Computed values

We ran HSE06 on VSiP (space group P4/nmm) and found that its computed E_g is 0.0 eV.
When HfMoSe4 (space group P-3m1) is calculated with optB88-vdW, the computed E_g is 0.0 eV.